Calculated properties

r²SCAN run on Ag diffusion along the coincidence interface between Cu (111) and the (0001) face of β-Si3N4, coincidence-site match of 9:1 surface cells, θ = 0°, Si3N4 strain -0.3%, -0.3% (remark: this method missed its lab check; an idealized interface; may depend on the cell's width) finished: migration barrier of the Ag interstitial or interstitialcy (along [-101]) = 2.21 eV, migration barrier of the Ag interstitial or interstitialcy (along [1-21]) = 2.21 eV